Relaxed structures from a DFT study of the aqueous cleavage of the Ga-P bond of Ga(OH)2(H2O)-PH2 (a cluster model of GaP) by H3PO4; 4 further explicit waters

They can include metastable forms and fragments. Learned potentials proposed many of the starting structures.

The reactants' complex (1 Ga, 17 H, 11 O and 2 P atoms, singlet), relaxed in B3LYP-D4 in a continuum of water:
31
pbc="F F F"
O 1.71 -0.774 0.274
Ga 0.38 -2.119 0.793
O 0.09 -1.713 2.584
O -1.23 -1.258 0.081
P 0.811 -4.167 -0.197
O -0.676 3.12 2.356
P -0.32 1.652 1.838
O -0.312 0.786 3.168
O 1.049 1.62 1.198
O -1.47 1.225 0.953
O -1.568 1.893 -1.673
O -1.116 -0.652 -2.481
O 1.65 -0.217 -2.266
O 1.195 2.387 -1.482
H 1.514 0.134 0.665
H 0.69 -2.185 3.18
H -1.378 -0.326 0.441
H -1.224 -1.152 -0.919
H 1.943 -4.415 0.627
H -0.094 -4.863 0.651
H 0.042 3.564 2.839
H -0.133 -0.204 2.991
H 1.739 -0.626 -0.733
H -1.608 1.726 -0.695
H -2.319 2.468 -1.882
H -1.397 0.29 -2.351
H -1.715 -1.034 -3.14
H 0.736 -0.483 -2.504
H 1.57 0.758 -2.104
H 1.207 2.183 -0.518
H 0.237 2.381 -1.692

The products' complex (1 Ga, 17 H, 11 O and 2 P atoms, singlet), relaxed in B3LYP-D4 in a continuum of water:
31
pbc="F F F"
O 0.459 -1.298 -1.953
Ga -0.318 -1.235 -0.289
O -1.761 -2.279 0.138
O 1.122 -1.61 0.919
P -1.77 1.294 -3.082
O 1.03 2.137 0.217
P -0.357 1.743 0.844
O -0.274 1.666 2.327
O -1.368 2.928 0.494
O -0.896 0.497 0.124
O -2.074 -2.227 2.845
O 0.279 -0.866 3.227
O 2.038 0.836 -1.783
O 3.371 -0.476 0.232
H -0.202 -1.174 -2.653
H -1.678 -3.185 -0.199
H 2.013 -1.191 0.679
H 0.875 -1.334 1.878
H -0.768 2.145 -2.548
H -2.749 1.646 -2.118
H 1.353 1.655 -0.616
H 0.072 0.074 3.002
H -1.512 3.069 -0.459
H -2.024 -2.271 1.854
H -2.875 -1.715 3.036
H -0.596 -1.328 3.199
H 1.453 0.057 -2.009
H -2.22 2.229 -4.053
H 2.243 1.297 -2.61
H 3.098 0.029 -0.568
H 4.035 -1.113 -0.076

An intermediate (1 Ga, 17 H, 11 O and 2 P atoms, singlet), relaxed in B3LYP-D4 in a continuum of water:
31
pbc="F F F"
O -1.955 -0.188 0.85
Ga -1.338 0.666 -0.806
O -1.712 2.431 -0.356
O 2.721 -2.262 -1.716
P -2.085 -0.477 -2.686
O 1.343 -0.42 1.544
P 1.679 0.416 0.338
O 2.983 -0.063 -0.392
O 2.086 1.886 0.741
O 0.551 0.464 -0.707
O -0.029 3.212 1.517
O -0.453 -2.351 1.066
O 0.135 -3.048 -1.529
O -0.722 0.891 2.893
H -1.599 0.296 1.669
H -1.803 2.996 -1.139
H 2.934 -2.137 -2.654
H 1.765 -2.542 -1.696
H -3.441 -0.073 -2.56
H -1.728 0.559 -3.59
H -0.691 3.042 0.78
H 2.886 -0.935 -0.919
H 1.314 2.454 1.067
H -0.543 -3 1.78
H -0.006 4.169 1.671
H 0.293 -1.742 1.321
H -1.558 -1.104 0.933
H -0.473 -2.497 -2.052
H -0.106 -2.856 -0.591
H 0.085 0.401 2.612
H -0.532 1.813 2.612

An intermediate (1 Ga, 17 H, 11 O and 2 P atoms, singlet), relaxed in B3LYP-D4 in a continuum of water:
31
pbc="F F F"
O -1.157 -1.253 -1.429
Ga -0.945 0.363 -0.554
O 0.495 1.077 -1.846
O -2.461 -0.2 0.787
P -2.264 2.294 -1.174
O 2.565 0.964 1.442
P 1.411 0 1.556
O 0.114 0.631 0.946
O 1.79 -1.258 0.609
O 1.088 -0.521 2.939
O 2.029 2.763 -0.483
O -1.323 -1.662 2.69
O 2.215 -0.937 -2.095
O -0.212 -2.992 0.457
H -0.591 -1.318 -2.212
H 1.144 0.348 -2.066
H -2.094 -0.754 1.541
H -3.171 -0.725 0.384
H -1.61 3.515 -0.943
H -2.575 2.347 -2.542
H -0.707 -2.731 1.262
H 2.296 2.134 0.245
H -0.633 -2.465 -0.27
H -3.505 2.45 -0.54
H 2.851 2.993 -0.942
H -1.763 -1.869 3.528
H 3.125 -0.673 -2.296
H 1.056 1.772 -1.386
H 1.084 -1.976 0.596
H -0.445 -1.236 2.913
H 2.193 -1.083 -1.119

The products' complex (1 Ga, 17 H, 11 O and 2 P atoms, singlet), relaxed in B3LYP-D4 in a continuum of water:
31
pbc="F F F"
O 0.213 -2.249 2.323
Ga -0.762 -0.456 -1.043
O 0.055 0.321 -2.764
O -1.58 -1.206 0.698
P -1.56 2.307 2.257
O 2.968 1.097 0.003
P 1.881 0.281 0.651
O 0.496 0.539 0.005
O 2.141 -1.223 0.734
O 1.77 0.859 2.159
O -2.111 -1.353 -1.989
O 0.583 -2.02 -1.181
O 2.258 1.715 -2.495
O -1.968 1.235 -0.854
H 0.213 -3.218 2.32
H 0.903 0.864 -2.661
H -0.93 -1.638 1.337
H -2.262 -1.871 0.51
H -2.458 2.903 3.179
H -1.156 1.245 3.103
H -2.906 1.043 -1.023
H -1.891 -1.422 -2.928
H -1.928 1.638 0.047
H -0.463 3.155 2.549
H 2.585 1.504 -1.575
H 0.167 -2.885 -1.037
H 1.077 0.429 2.687
H -0.565 0.871 -3.269
H 1.011 -1.978 1.798
H 1.267 -1.89 -0.448
H 2.952 1.402 -3.095
